Calculated properties

Compound & Symmetry & Theory & Quadrupole coupling size (Al) [MHz] & Highest NQR line (Al) [MHz] \\
\hline
Ca-Au-Zn-Al compound Ca2Au3Zn4Al & #115 & r2SCAN & 3.99 & 1.20 \\